{"formula": "RbScO₂", "sg": "No. 194", "xc": "PBE0", "band gap by PBE0 [eV]": 5.84}